TaWS3Te [P3m1, trigonal]
functional: optB88-vdW
elastic constant C44: 10.75 GPa

niobium disulphide [P-3m1, trigonal], freestanding sheet, 3-layer slab
functional: PBE+D3(BJ)
mean distance to the nearest neighbour: 2.468 Å
height between the outermost atoms: 14.60 Å
mean spacing of the layers: 5.741 Å

Si4H, sheet, with Br for the outermost H
functional: DFT-PBEsol
mean distance to the nearest neighbour: 2.302 Å
height between the outermost atoms: 14.62 Å
distance from a replaced site to the nearest atom of the rest of the film: 2.229 Å

L12 MnNi3, point defect V_Ni^0, 32-atom supercell
functional: DFT-PBE
mean outward shift of the defect site's first shell of neighbours: -0.020 Å
largest shift of a host atom: 0.071 Å

ordered GaSe0.5S0.5 [P3m1, trigonal], freestanding sheet, thickness 1 layer
functional: DFT-r2SCAN
calculated smallest direct gap: 2.874 eV

HfNbN2 [C2/m, monoclinic], (010)-oriented surface, slab thickness = 7.7 Å
functional: PET-MAD-S 1.6 (machine-learned potential)
surface energy: 2.8 J/m2

Ca3MnO4 [C2/m], (010) surface, 8.3 Å film
functional: DFT-PBEsol
electron affinity: 1.8 eV

ordered Sb2S1.5Te1.5 [Cm, monoclinic]
functional: MACE-MPA-0+D3(BJ) (machine-learned potential)
shear modulus (Hill average): 16.62 GPa
Young's modulus (Hill average): 44.29 GPa
Poisson's ratio (Hill average): 0.332

m-zirconium oxide
functional: DFT-PBE
shortest distance between two atoms: 2.057 Å

GaAlSe3 [Cc, monoclinic]
functional: DFT-PBEsol
electron effective mass: 0.16 m_e

Ca2PbO4 [Pbam], (010) surface, 9.7 Å film
functional: MS2
ionization potential: 5.1 eV

Cd4ZnS3Se2 [Imm2, orthorhombic], (100)-oriented surface, slab thickness = 8.2 Å
functional: HSE06+D3(BJ)
calculated smallest direct gap: 2.683 eV

Cd2Hg3Se2Te3 [Cm, monoclinic], point defect P_Se (next to 3 Cd and 1 Hg), 1 out of 6
functional: DFT-r2SCAN
calculated gap between filled and empty levels: 0.000 eV

NbSiC2 [R3m, rhombohedral], (11-20)-oriented surface, slab thickness = 9.6 Å
functional: DFT-PBE
density of states within about 0.2 eV of the Fermi level: 0.328 states/eV per atom

HfZrSe3Te [Pm, monoclinic], freestanding sheet, thickness 1 layer
functional: DFT-PBEsol
remark: doubtful: it includes the strain energy of another functional's geometry
formation energy: -1.2 eV/atom

SrGe2 [P-3m1], Ca substituting for Sr, 1 in 9
functional: DFT-PBE
lattice constant a: 4.157 Å
lattice constant c: 5.159 Å
mean distance from the doped site to its 6 nearest neighbours: 3.152 Å
change in volume per atom: -0.944 %